At the r2SCAN level, monoclinic Li₅HF₄ in No. 12 shows a mean atomic volume of 8 Å³ per atom. At the r2SCAN level, monoclinic Rb₂LaYTe₄ in No. 10 shows a formation enthalpy of -1.7 eV/atom. According to PET-OMAD-S (machine-learned potential), Hg2Mg5S4Se3 in R3m has an elastic modulus C44 of 12.30 GPa, a ν (Hill average) of 0.376, a polycrystalline longitudinal elastic wave velocity vl of 4.059 km s⁻¹, a speed of sound (shear waves, polycrystal) of 1.812 km s⁻¹ and a θD from the mean sound velocity of 208.7 K. According to MACE-MPA-0 (machine-learned potential), triclinic Cd₂Zn₂Hg₂S₃Se₃ in No. 1 (P1 order with 50% unlike pairs) has a mean atomic volume of 26 Å³ per atom.